Calculated properties

Formula	Symmetry	Case	Functional	Remark	Substitutional energy [eV]
post-perovskite MgGeO3	Cmcm	Sr substituting for Mg, 1 in 6	DFT (PBEsol)	-	0.48
Ta4WTe10	No. 8	Br at the Te position (site 5 of 10), sublattice concentration 1/30	SG4	doubtful: it includes the strain energy of another functional's geometry	-0.73
wolframite InTaO4	No. 13	Re at the Ta position, sublattice concentration 1/4	PET-OMat-S+D3(BJ) (machine-learned potential)	-	5.91
Ca4MgAg5	No. 123	Sc at the Ca position (8-fold site), sublattice concentration 1/16	vdW-DF2	doubtful: it includes the strain energy of another functional's geometry	0.74
merenskyite (PdTe2)	-	W at the Pd position, sublattice concentration 1/9	PET-OMat-S (machine-learned potential)	-	2.19
τ4-FeAl3Si2	No. 60	Ga at the Al position (10-fold site), sublattice concentration 1/12	vdW-DF-C09	doubtful: it includes the strain energy of another functional's geometry	0.26
MgGeSn2O6	No. 146	Bi at the Sn position (site 1 of 2), sublattice concentration 1/8	HSE06 hybrid DFT	doubtful: it includes the strain energy of another functional's geometry	1.73
TaS2	R-3m	Bi substituting for Ta, 1 in 8	rVV10	-	3.56
chalcopyrite AgGaS2	-	Ti at the Ga position, sublattice concentration 1/8	DFT (PBEsol)	-	-0.74
ZrTi2Te6	No. 162	Mo at the Ti position, sublattice concentration 1/6	r2SCAN+rVV10	-	2.54
tetragonal SrHfO3	-	Bi at the Hf position, sublattice concentration 1/8	DFT (PBEsol)	doubtful	8.57
Pt2Ni2Cu2Al9	No. 164	Sn at the Al position (next to 6 Ni), sublattice concentration 1/27	GAM	-	0.35
Cu2CdGeTe4	No. 121	Sc at the Cd position, sublattice concentration 1/4	HSE06 hybrid DFT	doubtful: it includes the strain energy of another functional's geometry	-0.88
ZrGaAl2	No. 123	Hf at the Zr position, sublattice concentration 1/8	MS-B86bl	-	0.42
Ca3Cu4	No. 148	Ag at the Cu position (site 1 of 3), sublattice concentration 1/16	HSE06 hybrid DFT	doubtful: it includes the strain energy of another functional's geometry	-0.31
TiIrRhIn	No. 119	Mo at the Ti position, sublattice concentration 1/8	r2SCAN+rVV10	-	2.63
MgIn2SnAs4	No. 121	Pb at the In position, sublattice concentration 1/10	HSE06 hybrid DFT	-	1.37
PtIn2	No. 225	Cr at the Pt position, sublattice concentration 1/8	MACE-MPA-0 (machine-learned potential)	-	2.82
ScRhTe	No. 216	Ir at the Rh position, sublattice concentration 1/8	r2SCAN+rVV10	-	0.58
Sn2Ge2Se3Te	No. 6	I at the Te position (3-fold site), sublattice concentration 1/4	DFT-LDA	doubtful: it includes the strain energy of another functional's geometry	-0.30
Ta3V2C5	No. 12	P at the C position (next to 3 Ta and 3 V), sublattice concentration 1/15	HSE06 hybrid DFT	-	0.83
SnS2	No. 122	Al at the Sn position, sublattice concentration 1/10	PBEsol+D3	doubtful: it includes the strain energy of another functional's geometry	-0.95
Sc4GeAsTe2	No. 10	Sb at the As position, sublattice concentration 1/4	DFT (PBEsol)	-	1.07
Sc2AuAg3	No. 99	Zr at the Sc position (next to 9 Ag and 1 Au), sublattice concentration 1/8	PET-OMAD-S (machine-learned potential)	-	0.65
DyRu3B2	No. 191	C at the B position, sublattice concentration 1/12	PET-OMat-S (machine-learned potential)	-	1.05
IrIn6	No. 123	Mg at the In position (site 1 of 3), sublattice concentration 1/24	HSE06 hybrid DFT	-	-0.38
Ba2NiBiO6	No. 225	Ge at the Ni position, sublattice concentration 1/4	HSE06 hybrid DFT	doubtful: it includes the strain energy of another functional's geometry	-2.99
cubic Laves phase NbCo2	-	La at the Nb position, sublattice concentration 1/8	SevenNet-l3i5 (machine-learned potential)	-	0.84
orthorhombic SrSnO3	No. 62	K at the Sr position, sublattice concentration 1/8	BLYP	doubtful: it includes the strain energy of another functional's geometry	4.87
Ta15W	No. 221	vanadium at the Ta position (site 1 of 4), sublattice concentration 1/30	r2SCAN+SOC	-	0.31
InAl3P4	No. 115	Sn at the In position, sublattice concentration 1/4	DFT (PBEsol)	-	1.16
BiSb3Se4Te2	No. 1	P at the Sb position (site 2 of 3), sublattice concentration 1/9	r2SCAN+D3(BJ)	-	0.80